Calculated properties

Task: estimate the RPBE//rev-vdW-DF2 result for the elementary step SiCl4* → SiCl3* + Cl* on the Si-terminated (110) surface of Mo3Si at a preadsorbed Si coverage of 5.9 nm⁻² (1.35 nm² of surface per periodic cell) (remark: the reactant is unbound in this method, so this means little).
Answer: energy barrier for the surface reaction from the adsorbed initial state 1.43 eV